According to HSE12s, a (010) slab of Ni5As2 [Ibam, no. 72] (slab thickness = 11.2 Å) has an electronic density of states near the Fermi level (within about 0.2 eV) of 0.342 states/eV per atom.
According to r2SCAN-L, Au3In4Sn2 [I-4m2] (remark: doubtful) has an electronic density of states near the Fermi level (within about 0.2 eV) of 0.327 states/eV per atom.
According to SG4, Sr3In4Ga2 [C2/m] has an electronic density of states near the Fermi level (within about 0.2 eV) of 0.408 states/eV per atom.
At the DFT (r2SCAN) level, the (010) surface of Ag2AsS3 [Imm2] (11.4 Å film) shows an electronic density of states near the Fermi level (within about 0.2 eV) of 0.338 states/eV per atom.